Calculated properties

In5BN6 in P3m1 / LDA / theoretical bandgap energy: 0.00 eV
MgCdZn$_{4}$O$_{6}$ in Cm, no. 8 / PBEsol (remark: without LO-TO splitting) / highest phonon wavenumber at q = 0 (without LO–TO splitting): 569 1/cm